| Formula | Space group | Functional | Formation energy from the elements [eV per atom] |
|---|---|---|---|
| monoclinic YScO3 | #11 | r2SCAN+rVV10 | -3.84 |
| tetragonal Li2CdSnTe4 | #121 | DFT-PBEsol | -0.51 |